Task: estimate the rev-vdW-DF2//r2SCAN+rVV10 result for the reaction Zr* + 4 F* + 2 Si(CH3)3(OCH3)(g) → Zr vacancy + ZrF2(OCH3)2(g) + 2 SiF(CH3)3(g) at a top Zr atom (originally bonded to 6 F) on β-ZrF₄ (100) facet (A = 1.54 nm² per surface cell) (remark: r2SCAN+rVV10 missed its lab check on which materials etch).
Answer: overall energy of reaction per atom etched 2.33 eV